First-principles data

## transition state for the gas-phase abstraction reaction RuCl₄ + SiH₃ → RuCl₃ + SiH₃Cl, quartet path
ωB97X-D3(BJ) results
Ru···Cl separation in the bond undergoing cleavage: 2.30 Å
Mayer bond order of the breaking Ru–Cl bond: 0.82
r(Si–Cl) for the bond being formed: 2.55 Å
Mayer bond order of the forming Si-Cl bond: 0.37

## WSi₂ (I4/mmm), (110) stacking fault, displaced by 1/4[11̄1], at an equibiaxial in-plane strain of 2% in compression
RPBE on r²SCAN geometries results
remark: the same calculation in r2SCAN missed its lab check
planar fault energy: 522 mJ/m²